First-principles data

GW (G0W0 from PBE) run on LaLuS₃ (P3m1, trigonal) (remark: doubtful) finished: calculated smallest direct gap = 3.150 eV
HSE06 run on Y₃AlO₆ (R3, rhombohedral) finished: calculated smallest direct gap = 6.363 eV